First-principles data

According to r²SCAN, erbium niobate in I4<sub>1</sub>/amd, #141 has an enthalpy of formation of -3.36 eV per atom. At the r²SCAN+rVV10 level, As<sub>4</sub>SeS<sub>4</sub> in C2/c, #15 shows an enthalpy of formation of -0.12 eV per atom. According to r²SCAN, Na2LiNb3O9 in P3c1 has an enthalpy of formation of -2.75 eV per atom. According to r²SCAN+rVV10, K<sub>2</sub>HfS<sub>2</sub>F<sub>2</sub> in Pbam, #55 has an enthalpy of formation of -2.60 eV per atom. According to r²SCAN+rVV10, Tl2SBr6 in Fm-3m has an enthalpy of formation of -0.45 eV per atom. At the GGA-PBEsol level, ThCr2Si2-type BaRh<sub>2</sub>As<sub>2</sub> in I4/mmm, #139 shows an enthalpy of formation of -0.85 eV per atom. According to r²SCAN+rVV10, chalcopyrite zinc silicon arsenide in I-42d, #122 has an enthalpy of formation of -0.27 eV per atom. When it is measured, the formation enthalpy is -92.9 kJ/mol. According to r²SCAN, Au<sub>2</sub>Sn in Pnma, #62 has an enthalpy of formation of -0.04 eV per atom. According to rev-vdW-DF2, niobium oxide dibromide in C2, #5 has an enthalpy of formation of -1.64 eV per atom. According to r²SCAN, TiRh<sub>5</sub>Ir<sub>4</sub> in R-3m, #166 has an enthalpy of formation of -0.32 eV per atom. According to HSE, HfZnAs2 in P3m1 has an enthalpy of formation of -0.61 eV per atom. According to GGA-PBEsol, Hg3BO3 in R-3 has an enthalpy of formation of -1.00 eV per atom.